α-niobium hemicarbide (Pnma, No. 62), Bi atom occupying a Nb lattice site (Bi_Nb) (site 2 of 2), 1 of 16 replaced by HISS -> DOS within ~0.4 eV of E_F 0.267 states/eV per atom
RhRuCaAs2(100) slab (I-4m2, No. 119), 6.1 Å thick layer by DFT-PBEsol -> γ_surf 1.40 J/m2
CrV5 (Cmmm, No. 65), neutral vanadium-on-Cr antisite, supercell size: 24 atoms, chemical potential limit: Cr-rich by DFT-HSE06 (remark: doubtful: it includes the strain energy of another functional's geometry) -> E_form -0.92 eV
ZrSc5N6 (C2/m, No. 12) by DFT-r2SCAN -> DOS within ~0.4 eV of E_F 0.127 states/eV per atom
CaBi2O4 (Fdd2), (010) surface, 6.0 Å film by HISS+SOC (remark: doubtful: it includes the strain energy of another functional's geometry) -> γ_surf 0.32 J/m2
AlIn2Sb3 (Cm, No. 8), Mg atom occupying an In lattice site (Mg_In), 1 of 10 replaced by DFT-HSE06 -> calculated largest spacing between adjacent energy levels near the Fermi level 0.883 eV, calculated HOMO-LUMO energy gap ΔE_HL 0.000 eV
Cr2VC2 (Cmc2_1, No. 36) by DFT-PBEsol -> DOS within ~0.4 eV of E_F 0.719 states/eV per atom, formation energy referenced to the Cmcm phases of Cr3C2 and V3C2 -13.52 meV per atom
AlCa3O (Pm-3m, No. 221) by HSE03+SOC -> DOS within ~0.4 eV of E_F 0.438 states/eV per atom